Ru2AuAl3 in P4/mmm, (110) surface, 8.7 Å film by MS0 -> calculated energy band gap 0.00 eV